Relaxed structures from a DFT study of these cases:
- C on O's site with added H near the interface of amorphous Al2O3 on amorphous InGa3Zn2O8
- C on O's site near the interface of amorphous Al2O3 on amorphous InGa3Zn2O8

They can include metastable forms and reference structures, such as a clean host or a free molecule. Learned potentials proposed many of the starting structures, and made any amorphous part.

A periodic cell (Al52CGa30HIn10O157Zn20, charge +4, net moment 1 μB), relaxed in r2SCAN:
271
Lattice="11 0 0 0 11 0 0 0 25.3497" pbc="T T T"
Ga 8.306 3.881 0.218
O 7.795 9.375 0.204
O 0.268 9.905 0.265
In 2.507 3.895 0.391
Zn 7.325 0.292 0.629
O 5.572 7.152 0.633
Zn 3.593 0.708 0.709
Ga 9.542 9.136 0.868
Ga 5.521 5.222 0.987
Ga 3.447 7.315 0.991
O 8.887 5.476 1.069
O 5.781 3.217 1.2
O 3.66 5.446 1.151
In 10.935 6.208 1.192
O 1.513 7.724 1.18
O 9.023 2.838 1.572
Zn 10.967 2.904 1.647
O 0.364 1.02 1.722
O 2.97 2.317 1.704
O 3.268 10.195 1.849
Zn 1.45 9.669 1.859
O 8.944 10.556 2.117
O 6.23 0.42 2.269
O 0.707 4.528 2.339
O 9.814 7.814 2.251
Zn 8.225 6.455 2.643
Ga 6.019 2.183 2.662
O 5.969 5.537 2.836
O 3.929 7.8 2.783
Ga 10.255 0.429 3.066
O 7.206 8.013 3.131
Zn 8.74 3.763 3.18
Ga 5.584 7.301 3.445
Ga 2.796 2.064 3.483
O 0.345 9.873 3.538
Ga 3.865 9.975 3.54
In 7.28 10.03 3.457
O 7.281 2.639 3.927
O 4.612 2.658 3.908
O 0.871 6.779 3.932
Ga 10.625 8.13 3.874
Zn 4.721 4.699 4
Ga 1.17 4.874 4.083
O 10.008 1.873 4.241
O 8.747 5.333 4.201
O 2.934 0.464 4.33
Zn 2.729 7.184 4.278
O 5.432 9.733 4.476
O 1.697 3.003 4.595
O 3.028 5.27 4.763
O 2.952 8.944 5.012
Zn 1.515 10.302 5.015
O 8.576 10.764 4.954
Ga 8.286 1.617 5.115
O 5.141 7.142 5.292
Ga 5.392 2.552 5.61
O 9.995 8.184 5.565
Zn 10.836 2.842 5.79
O 5.825 4.342 5.776
O 0.447 4.764 5.849
O 6.588 1.243 6.026
Ga 4.577 8.817 5.984
In 7.862 5.032 6.055
O 8.771 2.942 6.434
In 2.387 4.064 6.531
Zn 10.795 6.543 6.453
In 9.074 9.648 6.685
Zn 4.817 5.889 6.755
O 1.055 10.652 6.798
O 3.961 2.438 6.856
O 4.409 10.502 7.004
Zn 2.515 0.905 7.081
O 7.061 9.312 7.238
Ga 6.21 10.927 7.247
O 9.195 5.927 7.319
O 1.338 7.418 7.258
O 1.185 2.472 7.396
O 6.479 5.955 7.795
O 4.346 8.054 7.806
Ga 0.988 9.116 7.785
O 9.177 0.341 8.039
O 3.322 5.268 8.009
In 8.264 2.194 8.356
O 10.226 8.991 8.411
O 6.256 1.236 8.639
Ga 4.592 2.07 8.623
Zn 2.675 7.11 8.606
Ga 3.969 9.824 8.746
In 6.315 7.919 8.777
O 3.323 0.829 9.035
Zn 9.308 5.094 8.975
Ga 0.691 2.634 9.15
O 2.22 9.388 9.153
O 9.988 3.233 9.34
Ga 6.166 4.919 9.284
O 7.659 3.936 9.515
O 4.866 3.579 9.554
O 5.553 9.72 9.689
Ga 9.743 10.948 9.778
O 7.929 7.45 9.947
Ga 9.672 7.979 9.853
O 1.773 3.908 10.01
Ga 3.481 4.76 9.966
O 5.041 6.214 10.057
O 0.39 0.974 10.154
O 10.232 6.268 10.255
Zn 2.266 0.051 10.493
Zn 6.411 0.284 10.534
O 8.33 1.092 10.455
O 2.214 6.858 10.573
O 9.945 9.494 10.935
In 0.803 5.366 11.181
In 8.737 2.988 11.301
Zn 8.072 6.574 11.733
O 3.091 9.828 11.681
O 3.729 4.866 11.879
Ga 4.704 6.457 11.912
Ga 2.294 8.228 11.921
O 5.431 0.842 12.078
O 2.151 1.339 12.142
Ga 0.282 1.489 12.051
O 10.7 3.255 12.133
O 8.247 4.734 12.219
H 2.632 3.312 12.386
O 6.3 7.07 12.42
O 10.192 0.368 12.887
C 2.375 2.401 12.929
Ga 10.004 9.373 12.896
O 3.633 7.485 12.987
O 8.647 8.047 12.993
O 0.683 8.295 12.952
Zn 4.466 10.237 12.988
O 0.623 5.513 13.212
Ga 6.245 1.806 13.375
O 8.11 2.14 13.488
O 6.044 3.632 13.571
Zn 4.207 4.131 13.616
Ga 6.925 8.235 13.701
O 1.348 2.53 13.837
Al 7.819 4.115 13.823
Al 0.07 3.971 13.89
O 6.321 9.976 13.863
Al 0.716 6.997 14.197
Ga 9.383 0.791 14.637
O 9.475 4.102 14.656
O 3.484 9.401 14.674
O 9.675 9.905 14.697
O 7.465 5.595 14.811
Al 3.81 7.582 14.879
O 4.237 5.69 14.963
O 5.466 1.345 15.068
O 2.134 6.802 15.168
O 5.822 7.588 15.154
O 10.401 7.131 15.33
O 3.293 3.391 15.386
Al 6.309 10.814 15.428
O 0.898 4.218 15.584
Al 2.323 10.229 15.631
O 10.53 1.924 15.722
Al 1.512 2.464 15.725
Al 2.576 5.103 15.718
Al 5.87 5.759 15.657
Al 8.852 6.335 15.698
O 7.93 0.371 15.889
O 2.322 0.928 15.893
Al 10.04 8.818 16.038
Al 4.77 2.667 16.112
O 8.344 8.04 16.14
O 0.8 9.46 16.097
Al 9.711 3.464 16.39
O 5.817 4.069 16.448
O 5.72 9.695 16.629
Al 6.695 8.135 16.76
O 8.085 2.798 16.994
O 8.976 5.101 16.984
O 3.956 7.656 16.987
O 6.639 6.297 17.254
Al 7.292 4.359 17.404
O 2.921 10.15 17.401
Al 7.97 1.129 17.501
O 2.572 5.212 17.484
O 4.372 1.891 17.619
Al 4.363 9.227 17.634
O 1.606 2.529 17.662
Al 2.74 1.032 17.868
Al 1.133 9.525 17.853
O 10.411 3.415 18.131
Al 2.841 6.84 18.096
O 10.259 9.051 18.118
Al 1.251 4.278 18.329
O 1.465 7.896 18.345
O 6.583 0.511 18.378
O 9.465 0.758 18.389
O 1.012 0.179 18.522
Al 0.003 1.754 18.494
O 6.901 8.462 18.514
O 0.184 5.681 18.558
Al 9.523 5.002 18.936
Al 7.302 6.742 18.976
Al 10.789 7.361 19.012
O 7.558 4.694 19.121
O 9.047 6.8 19.107
Al 5.205 1.476 19.198
Al 9.551 10.239 19.335
O 4.657 9.285 19.398
O 3.429 0.854 19.595
Al 6.479 9.926 19.571
O 3.562 6.694 19.693
O 1.973 4.196 20.021
O 0.568 1.875 20.19
O 6.049 2.764 20.17
O 6.036 6.355 20.151
O 8.098 10.194 20.257
Al 1.1 0.139 20.454
Al 6.206 4.576 20.543
O 2.183 9.709 20.54
O 5.642 0.315 20.608
Al 4.94 7.72 20.561
O 9.883 4.652 20.656
O 0.208 7.441 20.725
O 10.571 10.284 20.732
Al 3.866 10.444 20.702
Al 3.033 5.429 20.796
Al 1.395 2.993 21.217
O 6.309 8.767 21.208
O 4.442 4.51 21.354
Al 1.774 8.133 21.511
Al 6.657 1.631 21.551
Al 0.136 5.764 21.564
O 3.694 8.233 21.793
O 8.335 2.315 21.932
O 1.914 6.242 21.885
Al 7.683 9.615 21.897
O 7.254 4.82 22.028
Al 8.916 4.157 22.073
O 1.08 0.404 22.247
O 2.761 2.402 22.218
O 0.548 3.982 22.37
O 3.946 10.9 22.51
Al 4.205 3.322 22.644
Al 10.695 10.188 22.573
O 9.161 9.049 22.702
O 7.066 0.098 22.758
O 9.859 5.927 22.821
O 5.677 2.375 22.855
O 0.897 8.834 23.013
Al 2.534 0.81 23.054
O 5.068 6.404 23.255
Al 6.62 5.743 23.407
Al 4.247 7.896 23.43
Al 9.319 7.438 23.513
Al 5.422 10.809 23.523
Al 8.748 1.699 23.559
O 10.062 0.531 23.883
O 9.333 3.559 23.887
Al 0.096 3.984 24.038
O 7.624 7.116 23.951
O 5.477 9.103 24.012
O 4.085 3.441 24.407
O 2.954 8.017 24.618
O 2.17 0.54 24.717
Al 5.749 2.592 24.76
O 6.664 4.575 24.793
Al 1.12 8.395 24.761
O 7.562 1.95 24.872
O 5.225 0.812 24.973
O 0.616 2.622 25.05
O 0.945 5.188 24.981
O 10.322 7.718 24.951
Al 6.627 8.174 25.009
Al 0.458 0.762 25.226

A periodic cell (Al52CGa30HIn10O157Zn20, net moment 1 μB), relaxed in r2SCAN:
271
Lattice="11 0 0 0 11 0 0 0 25.3497" pbc="T T T"
Ga 8.347 3.933 0.229
O 7.853 9.397 0.217
O 0.263 9.928 0.283
In 2.496 3.932 0.436
Zn 7.555 0.351 0.71
Zn 3.578 0.704 0.684
O 5.594 7.222 0.725
Ga 9.569 9.112 0.927
Ga 5.526 5.265 0.96
Ga 3.421 7.372 1.004
O 8.928 5.498 1.142
O 5.771 3.22 1.209
O 3.669 5.499 1.153
In 10.963 6.217 1.238
O 1.498 7.752 1.19
O 8.962 2.853 1.61
O 2.968 2.318 1.676
Zn 10.909 2.888 1.706
O 3.269 10.126 1.724
O 0.334 1.005 1.772
Zn 1.418 9.735 1.906
O 8.966 10.58 2.122
O 6.256 0.377 2.168
O 0.765 4.495 2.315
O 9.851 7.819 2.328
Ga 6.025 2.118 2.618
O 5.999 5.543 2.796
Zn 8.28 6.424 2.759
O 3.916 7.85 2.779
O 7.247 8.025 3.11
Ga 10.256 0.397 3.176
Zn 8.684 3.692 3.285
Ga 5.607 7.32 3.336
Ga 3.829 9.887 3.447
Ga 2.808 2.041 3.46
In 7.269 10.045 3.46
O 0.359 9.854 3.603
O 7.266 2.471 3.942
O 4.636 2.561 3.864
Zn 4.777 4.593 3.9
O 0.955 6.761 3.872
Ga 10.698 8.093 3.962
O 2.84 0.37 4.124
Ga 1.261 4.856 4.06
O 9.992 1.908 4.27
O 8.719 5.269 4.298
Zn 2.803 7.171 4.341
O 5.404 9.799 4.378
O 1.732 2.983 4.569
O 3.103 5.238 4.642
O 8.681 10.72 4.881
O 2.947 8.951 5.054
Zn 1.586 10.371 5.132
Ga 8.303 1.555 5.223
O 5.137 7.262 5.165
Ga 5.497 2.467 5.56
O 5.916 4.284 5.608
O 10.036 8.024 5.65
Zn 10.719 2.951 5.832
O 0.52 4.753 5.807
Ga 4.635 8.913 5.98
O 6.657 1.157 6.114
In 7.827 5.024 6.21
Zn 4.816 5.872 6.395
O 8.765 2.91 6.5
In 2.446 3.914 6.507
Zn 10.76 6.359 6.612
O 4.049 2.492 6.719
In 9.104 9.609 6.656
O 0.5 10.347 6.67
O 4.562 10.505 6.993
O 7.079 9.173 7.15
O 0.971 2.52 7.418
O 9.205 5.763 7.502
Ga 6.343 10.845 7.458
O 6.331 6.03 7.627
O 1.289 7.123 7.553
O 3.6 5.175 7.701
Zn 1.486 0.628 7.758
O 4.219 8.114 7.799
Ga 0.817 8.824 7.78
O 8.754 0.285 8.023
Ga 4.447 2.008 8.443
In 8.056 2.287 8.485
O 10.081 9.001 8.535
O 6.134 1.279 8.699
Zn 2.917 6.777 8.675
In 6.209 7.856 8.743
Ga 3.872 9.852 8.675
O 3.164 0.807 8.865
O 2.012 9.649 8.852
Ga 5.51 4.891 8.968
Ga 0.388 2.822 9.172
O 7.177 4.064 9.151
Zn 8.835 5.191 9.29
O 5.591 9.8 9.518
O 0.245 0.904 9.581
O 9.671 3.263 9.572
O 4.488 3.418 9.614
Ga 9.613 10.916 9.686
O 1.567 4.103 9.821
O 4.915 6.38 9.926
O 7.81 7.303 9.965
Ga 9.509 7.966 9.967
Zn 1.938 0.127 10.341
O 10.168 6.319 10.356
Zn 6.364 0.292 10.536
O 8.259 1.019 10.509
O 2.325 7.049 10.694
Ga 3.082 3.416 10.818
O 9.782 9.527 11.022
In 0.875 5.604 11.198
O 3.125 9.822 11.192
C 2.366 1.795 11.553
In 9.095 2.583 11.674
Zn 7.757 6.321 11.735
Ga 4.328 6.512 11.693
H 0.687 3.099 11.807
O 5.441 1.042 12.033
O 3.516 4.799 12.01
Ga 2.246 8.472 11.988
O 10.933 3.686 12.054
O 8.225 4.486 12.144
Zn 3.659 0.353 12.303
O 6.015 6.966 12.385
O 10.213 1.067 12.839
Ga 1.043 1.245 12.876
Ga 9.824 9.116 12.863
O 3.496 7.582 13.047
O 8.478 7.842 12.965
O 0.608 8.306 12.95
O 0.754 5.64 13.309
Ga 6.189 1.887 13.424
Ga 6.713 8.261 13.533
O 1.956 10.78 13.509
O 8.029 2.155 13.644
O 5.992 3.702 13.677
Zn 4.138 4.215 13.704
Al 7.832 4.116 13.831
O 6.596 10.048 13.802
O 1.241 2.658 14.026
Al 0.198 4.094 13.951
Al 0.76 7.083 14.272
O 9.735 10.025 14.465
Ga 9.418 0.947 14.611
O 9.542 4.057 14.607
O 7.503 5.625 14.793
Al 3.784 7.543 14.862
O 4.219 5.732 15.019
O 5.519 1.377 15.123
O 5.802 7.631 15.119
O 3.465 9.31 15.193
Al 2.086 10.425 15.202
O 2.124 6.859 15.312
O 10.368 7.277 15.305
Al 6.465 10.851 15.329
O 3.307 3.442 15.448
Al 5.891 5.813 15.635
Al 8.81 6.491 15.712
Al 1.511 2.515 15.798
O 0.881 4.32 15.771
Al 2.574 5.156 15.838
O 8.06 0.393 15.921
O 10.527 1.916 15.931
O 2.328 0.959 16.028
Al 10.004 8.987 15.953
Al 4.805 2.724 16.146
O 8.329 8.207 16.119
O 0.727 9.634 16.069
Al 9.791 3.558 16.399
O 5.836 4.151 16.486
O 5.799 9.812 16.564
Al 6.66 8.225 16.757
Al 4.143 9.352 16.841
O 9.033 5.196 16.939
O 8.118 2.892 16.977
O 4.136 7.634 17.076
O 6.738 6.381 17.199
Al 7.347 4.456 17.384
Al 8.023 1.225 17.49
O 2.644 5.295 17.594
O 4.378 1.977 17.653
O 1.624 2.602 17.741
O 2.95 10.223 17.669
Al 1.206 9.633 17.804
Al 2.758 1.053 17.908
O 10.28 9.134 18.136
O 10.403 3.498 18.187
Al 2.933 6.963 18.16
O 6.601 0.638 18.348
O 1.489 7.966 18.257
Al 1.284 4.351 18.37
O 9.434 0.838 18.485
Al 10.997 1.824 18.506
O 6.947 8.555 18.49
O 0.977 0.247 18.571
O 0.212 5.749 18.594
Al 9.551 5.079 18.959
Al 7.337 6.852 18.956
Al 10.837 7.456 18.972
O 7.593 4.798 19.105
O 9.084 6.882 19.099
Al 5.206 1.585 19.21
Al 6.456 10.078 19.405
Al 9.537 10.274 19.353
O 4.788 9.375 19.624
O 3.467 0.975 19.667
O 3.535 6.802 19.791
O 6.038 2.928 20.139
O 1.971 4.264 20.085
O 6.037 6.46 20.102
O 0.553 1.937 20.226
O 8.044 10.132 20.24
Al 1.069 0.191 20.471
Al 6.219 4.718 20.538
O 5.766 0.477 20.631
Al 4.977 7.854 20.627
O 2.181 9.777 20.588
O 9.872 4.72 20.683
O 0.267 7.52 20.692
Al 3.866 10.507 20.674
O 10.527 10.357 20.775
Al 3.02 5.514 20.851
Al 1.378 3.047 21.257
O 4.449 4.62 21.404
Al 6.641 1.826 21.492
Al 1.805 8.184 21.54
Al 0.122 5.851 21.556
O 6.325 8.633 21.578
O 3.668 8.23 21.881
Al 7.686 9.607 21.899
O 8.323 2.37 21.969
O 7.261 4.903 22.038
O 1.878 6.274 21.951
Al 8.943 4.231 22.146
O 1.081 0.453 22.268
O 2.762 2.471 22.261
O 0.49 4 22.408
O 3.984 10.953 22.49
Al 10.704 10.217 22.594
Al 4.202 3.413 22.676
O 9.175 9.088 22.721
O 7.175 0.139 22.849
O 9.849 6.057 22.779
O 5.693 2.478 22.853
O 0.898 8.872 23.04
Al 2.554 0.848 23.053
Al 6.639 5.795 23.447
O 5.066 6.422 23.427
Al 8.52 1.404 23.47
Al 4.275 7.942 23.484
Al 5.445 10.839 23.532
Al 9.31 7.503 23.552
O 10.016 0.511 23.88
O 9.306 3.776 23.942
O 7.639 7.144 24.038
Al 0.072 3.99 24.082
O 5.452 9.173 24.137
O 4.088 3.518 24.435
O 2.949 8.053 24.639
O 2.134 0.579 24.706
Al 5.743 2.626 24.779
O 6.678 4.611 24.83
Al 1.12 8.427 24.786
O 5.15 0.896 24.908
O 7.566 1.946 24.873
O 0.953 5.198 24.997
O 10.33 7.735 24.989
O 0.544 2.625 25.1
Al 6.638 8.226 25.068
Al 0.428 0.782 25.247

A periodic cell (Al52CGa30HIn10O157Zn20, charge +3), relaxed in r2SCAN:
271
Lattice="11 0 0 0 11 0 0 0 25.3497" pbc="T T T"
Ga 8.307 3.893 0.237
O 7.793 9.386 0.214
O 0.263 9.913 0.263
In 2.505 3.908 0.408
Zn 7.328 0.306 0.64
Zn 3.591 0.695 0.712
O 5.565 7.173 0.652
Ga 9.54 9.135 0.88
Ga 5.515 5.237 1.013
Ga 3.45 7.341 1.006
O 8.9 5.478 1.091
O 5.778 3.223 1.214
O 3.656 5.466 1.153
In 10.949 6.214 1.216
O 1.512 7.734 1.18
O 9.02 2.835 1.581
Zn 10.96 2.902 1.647
O 0.364 1.018 1.729
O 2.981 2.313 1.694
O 3.291 10.121 1.777
Zn 1.444 9.684 1.861
O 8.946 10.556 2.133
O 6.233 0.417 2.28
O 0.738 4.509 2.327
O 9.815 7.817 2.259
Ga 6.009 2.182 2.676
Zn 8.235 6.434 2.681
O 3.924 7.791 2.82
O 5.954 5.542 2.862
Ga 10.258 0.43 3.082
O 7.216 7.997 3.14
Zn 8.753 3.721 3.218
Ga 2.803 2.061 3.477
Ga 5.589 7.309 3.493
O 0.35 9.873 3.543
Ga 3.875 9.89 3.485
In 7.288 10.018 3.47
O 7.273 2.62 3.943
O 4.607 2.661 3.921
O 0.86 6.755 3.889
Ga 10.629 8.125 3.888
Zn 4.726 4.704 4.05
Ga 1.172 4.844 4.086
O 2.966 0.416 4.216
O 9.982 1.875 4.25
O 8.726 5.297 4.233
Zn 2.699 7.163 4.341
O 5.433 9.662 4.448
O 1.69 2.968 4.598
O 3.009 5.249 4.771
O 2.955 8.929 5.026
Zn 1.565 10.337 4.992
O 8.574 10.752 4.982
Ga 8.257 1.595 5.145
O 5.145 7.112 5.336
Ga 5.351 2.522 5.639
O 9.957 8.159 5.558
Zn 10.808 2.821 5.823
O 5.812 4.31 5.821
O 0.419 4.738 5.833
O 6.548 1.206 6.031
Ga 4.579 8.797 6.004
In 7.845 4.976 6.096
O 8.746 2.888 6.474
Zn 10.74 6.512 6.471
In 2.352 4.062 6.569
In 9.079 9.65 6.724
Zn 4.812 5.873 6.822
O 0.996 10.627 6.754
O 3.903 2.403 6.854
O 4.409 10.448 7.013
O 1.377 7.36 7.125
Zn 2.401 0.887 7.19
O 7.065 9.308 7.261
Ga 6.188 10.909 7.287
O 1.134 2.466 7.419
O 9.182 5.839 7.363
Ga 0.975 9.043 7.676
O 6.453 5.927 7.891
O 4.362 8.019 7.856
O 3.31 5.266 8.004
O 9.227 0.314 8.137
O 10.241 8.829 8.307
In 8.252 2.167 8.424
Ga 4.524 2.058 8.619
Zn 2.624 7.074 8.579
O 6.212 1.245 8.659
In 6.322 7.907 8.807
Ga 3.954 9.784 8.775
O 3.306 0.749 9.028
Zn 9.236 5.049 9.061
O 2.182 9.299 9.061
Ga 0.679 2.589 9.21
O 9.961 3.175 9.392
Ga 6.119 4.861 9.368
O 4.766 3.571 9.546
O 7.621 3.884 9.575
O 5.565 9.738 9.697
Ga 9.698 7.986 9.832
Ga 9.814 0.048 9.907
O 1.766 3.875 9.991
O 7.939 7.526 9.975
Ga 3.42 4.824 10.086
O 0.482 0.976 10.204
O 5.017 6.085 10.252
O 10.218 6.267 10.257
Zn 6.367 0.292 10.535
O 8.268 1.039 10.507
O 2.189 6.668 10.537
Zn 2.154 10.856 10.474
O 10.062 9.501 10.895
H 3.965 2.307 11.089
In 0.695 5.221 11.222
In 8.877 2.844 11.443
O 3.191 9.56 11.481
Zn 8.145 6.594 11.712
Ga 2.348 8.016 11.887
O 2.671 1.053 12.029
O 3.555 4.772 12.023
C 3.845 1.849 12.064
O 10.848 3.264 12.082
O 5.12 0.975 12.16
O 8.456 4.745 12.163
Ga 4.756 6.17 12.189
Ga 0.871 1.632 12.395
O 6.366 6.905 12.511
Ga 10.134 9.418 12.835
O 10.612 0.415 12.896
O 8.661 8.143 12.908
O 0.745 8.272 12.94
O 3.707 7.442 13.031
Zn 4.337 9.992 12.986
O 8.153 1.737 13.317
O 0.53 5.551 13.25
Ga 6.282 1.91 13.423
Zn 3.535 3.321 13.37
O 6.248 3.713 13.539
Ga 6.943 8.249 13.646
Al 7.883 4.366 13.773
O 6.238 9.993 13.764
O 1.383 2.659 13.857
Al 0.104 3.966 13.91
Al 0.688 7.01 14.225
Ga 9.431 0.808 14.538
O 9.441 3.914 14.586
O 9.669 9.938 14.593
O 3.425 9.38 14.68
O 7.566 5.755 14.81
Al 3.799 7.564 14.928
O 5.497 1.399 15.062
O 4.252 5.767 15.065
O 5.862 7.655 15.142
O 2.107 6.813 15.191
O 3.3 3.411 15.377
O 10.375 7.214 15.362
Al 6.314 10.834 15.355
Al 5.905 5.795 15.611
Al 2.307 10.268 15.633
Al 1.48 2.471 15.682
O 0.856 4.244 15.656
Al 2.631 5.122 15.699
O 10.541 1.868 15.777
Al 8.827 6.482 15.846
O 7.937 0.346 15.862
O 2.351 0.963 15.883
Al 10.031 8.924 15.995
Al 4.8 2.737 16.088
O 0.765 9.546 16.104
O 8.351 8.193 16.198
Al 9.734 3.443 16.364
O 5.877 4.113 16.412
O 5.696 9.764 16.597
Al 6.673 8.208 16.744
O 9.005 5.095 16.949
O 8.105 2.791 17
O 3.973 7.711 17.001
O 6.716 6.351 17.206
Al 7.331 4.353 17.386
O 2.911 10.186 17.397
Al 7.982 1.111 17.464
O 2.598 5.23 17.479
O 4.402 1.954 17.6
Al 4.364 9.285 17.636
O 1.609 2.543 17.66
Al 2.76 1.085 17.843
Al 1.125 9.56 17.861
O 10.413 3.434 18.135
Al 2.85 6.864 18.077
O 10.276 9.084 18.153
Al 1.254 4.299 18.282
O 1.476 7.925 18.325
O 6.595 0.527 18.383
O 9.463 0.769 18.395
O 1.014 0.202 18.542
Al 0.006 1.77 18.48
O 0.194 5.708 18.547
O 6.856 8.494 18.51
Al 9.539 5.016 18.917
Al 7.299 6.77 18.946
Al 10.797 7.391 18.991
O 7.561 4.724 19.1
O 9.049 6.822 19.053
Al 5.226 1.516 19.178
Al 9.555 10.263 19.349
O 4.648 9.332 19.404
O 3.455 0.897 19.567
Al 6.477 9.963 19.572
O 3.56 6.723 19.684
O 1.966 4.22 20.004
O 6.038 6.385 20.134
O 0.557 1.897 20.194
O 6.059 2.799 20.169
O 8.097 10.198 20.262
Al 1.084 0.166 20.463
Al 6.211 4.609 20.534
Al 4.933 7.751 20.548
O 5.649 0.355 20.61
O 9.874 4.689 20.647
O 2.189 9.75 20.553
O 0.207 7.47 20.711
Al 3.869 10.502 20.688
Al 3.026 5.452 20.776
O 10.561 10.309 20.755
Al 1.389 3.023 21.203
O 6.295 8.794 21.216
O 4.439 4.54 21.349
Al 1.776 8.157 21.509
Al 6.656 1.665 21.552
Al 0.129 5.792 21.55
O 3.687 8.228 21.797
O 8.335 2.342 21.939
O 1.904 6.255 21.873
Al 7.677 9.633 21.901
O 7.254 4.847 22.029
Al 8.922 4.188 22.075
O 2.756 2.431 22.213
O 1.074 0.427 22.259
O 0.528 3.996 22.365
O 3.947 10.929 22.505
Al 4.201 3.355 22.644
Al 10.692 10.206 22.585
O 9.152 9.065 22.714
O 7.063 0.119 22.762
O 9.851 5.951 22.81
O 5.676 2.409 22.858
O 0.893 8.846 23.015
Al 2.533 0.837 23.054
O 5.068 6.409 23.28
Al 6.621 5.752 23.422
Al 4.243 7.901 23.432
Al 9.314 7.454 23.522
Al 5.42 10.822 23.522
Al 8.743 1.721 23.564
O 10.053 0.547 23.89
O 9.329 3.582 23.898
Al 0.097 3.992 24.04
O 7.622 7.127 23.968
O 5.473 9.114 24.015
O 4.078 3.458 24.41
O 2.951 8.022 24.618
O 2.167 0.554 24.716
Al 5.742 2.609 24.767
O 6.665 4.59 24.812
Al 1.119 8.4 24.764
O 7.558 1.964 24.878
O 5.222 0.826 24.971
O 0.942 5.196 24.984
O 10.322 7.723 24.958
Al 6.62 8.188 25.02
O 0.609 2.628 25.052
Al 0.456 0.769 25.227
